1. (11-20)-oriented CdGa2HfO6 surface [P-3m1, no. 164], 6.8 Å thick layer: HSE06 E_vac − E_CBM 3.27 eV
2. NiMn [P2/m, no. 10]: r²SCAN (remark: doubtful: it relaxed to a cell whose proportions differ from the given one's by over 8%) density of electronic states g(E) within roughly 0.4 eV on either side of the Fermi level 0.542 states/eV per atom, degree of spin polarisation around EF -37.59 %, largest atomic spin magnetic moment 3.750 μB
3. ordered In0.875Ga0.125Se, neutral V(In) center (site 1 of 3) in a sheet, 32-atom supercell: r²SCAN calculated widest gap in the density of states around EF 0.358 eV, calculated electronic gap between occupied and empty levels 0.000 eV
4. (100)-oriented Ba6Mg2In surface [Fmmm, no. 69], 6.1 Å thick layer: PBEsol work function Φ 2.51 eV